Simulation summary

When Ge substituting for As (site 1 of 3) in Ga4AlAs5 (space group I-4m2) (1 in 15) is calculated with PBEsol+D3(BJ) (remark: doubtful: it includes the strain energy of another functional's geometry), the substitution energy E_sub is 1.47 eV.
We ran r²SCAN on Sc substituting for Hg in zinc-blende HgSe (space group F-43m) (1 in 16) (remark: doubtful) and found that its substitution energy E_sub is -2.96 eV.
We ran GGA-PBEsol on Mn substituting for Ti in TiV3In2C2 (space group P3m1) (1 in 4) and found that its substitution energy E_sub is 1.71 eV.
When Al at the Bi position (next to 3 S) in sulphotsumoite (Bi3Te2S) (1 in 18) is calculated with r2SCAN+D3(BJ), the substitution energy E_sub is -0.82 eV.
When Ca substituting for Ba in Ba2SrMgO (space group P4/mmm) (1 in 12) is calculated with BLYP (remark: doubtful: it includes the strain energy of another functional's geometry), the substitution energy E_sub is 0.00 eV.
When S at the N position (site 6 of 7) in indium gallium nitride (In4Ga3N7) (space group Cm) (1 in 21) is calculated with r2SCAN+D3(BJ)-ATM, the substitution energy E_sub is 0.38 eV.
When Cl substituting for Te in Sc2TeSe (space group P63/mmc) (1 in 8) is calculated with LDA (remark: doubtful: it includes the strain energy of another functional's geometry), the substitution energy E_sub is 0.03 eV.
We ran LDA on I at the Se position in Cu2HgSiSe2Te2 (space group C2) (1 in 8) (remark: doubtful: it includes the strain energy of another functional's geometry) and found that its substitution energy E_sub is 0.80 eV.
We ran AM05 on Nb at the Ta position in intermetallic Ta2Pt9Al (space group P4/mmm) (1 in 4) (remark: doubtful: it includes the strain energy of another functional's geometry) and found that its substitution energy E_sub is 0.18 eV.
We ran PET-OMat-S (machine-learned potential) on Cd at the In position in intermetallic Mg5PdIn (space group P4/mmm) (1 in 4) and found that its substitution energy E_sub is 0.09 eV.
When Zn at the Ga position in intermetallic Ca2Cu3Ga2 (space group C2/m) (1 in 8) is calculated with PET-OMAD-S (machine-learned potential), the substitution energy E_sub is 0.41 eV.
We ran r2SCAN+SOC on Au at the Ag position (site 3 of 7) in intermetallic Ag7Al3 (space group Pm) (1 in 28) (remark: doubtful: it includes the strain energy of another functional's geometry) and found that its substitution energy E_sub is -0.35 eV.
We ran PET-OMat-S (machine-learned potential) on S at the Te position (3-fold site) in silver indium zirconium telluride (AgInZrTe3) (space group P-1) (1 in 18) and found that its substitution energy E_sub is -0.60 eV.
When Te at the Sb position (site 1 of 3) in In8P5Sb3 (space group P1) (1 in 6) is calculated with r²SCAN (remark: doubtful), the substitution energy E_sub is 0.05 eV.
We ran AM05 on Ga substituting for Zn (site 2 of 3) in Mg3Cd2Zn3Se8 (space group Pm) (1 in 6) (remark: doubtful: it includes the strain energy of another functional's geometry) and found that its substitution energy E_sub is 0.74 eV.
When Bi substituting for Pd in L12 Pd3Sn (space group Pm-3m) (1 in 24) is calculated with SevenNet-l3i5 (machine-learned potential), the substitution energy E_sub is 1.23 eV.
When Ca at the Sr position in intermetallic SrMgPt2Zn (space group I-4m2) (1 in 5) is calculated with r²SCAN, the substitution energy E_sub is 0.01 eV.
When Sb at the Mo position in A15 Mo3Ge (space group Pm-3n) (1 in 24) is calculated with r²SCAN, the substitution energy E_sub is 3.23 eV.
When Zr at the Mo position (12-fold site) in molybdenum boride (Mo3B2) (space group P4/mbm) (1 in 18) is calculated with rMS-RPBEl (remark: doubtful: it includes the strain energy of another functional's geometry), the substitution energy E_sub is 0.20 eV.
When Mg at the Zn position (next to 4 Nb and 8 Zn) in intermetallic ZrNbZn6 (space group P4/mmm) (1 in 24) is calculated with r²SCAN, the substitution energy E_sub is 0.43 eV.
We ran MACE-MPA-0 (machine-learned potential) on Fe at the Ni position in Pd2Ni2GeSi (space group P4mm) (1 in 8) and found that its substitution energy E_sub is 0.85 eV.
When Zn at the In position (8-fold site) in intermetallic La9Ru4In5 (space group I4/mmm) (1 in 10) is calculated with BEEF-vdW (remark: doubtful: it includes the strain energy of another functional's geometry), the substitution energy E_sub is 0.51 eV.
We ran r2SCAN+D3(BJ)-ATM on Br substituting for S in tolovkite (IrSbS) (space group P213) (1 in 8) and found that its substitution energy E_sub is 2.21 eV.
When P substituting for Sn in ZnSnSb2 (space group I-42d) (1 in 8) is calculated with r2SCAN+rVV10 (remark: doubtful: it includes the strain energy of another functional's geometry), the substitution energy E_sub is 1.11 eV.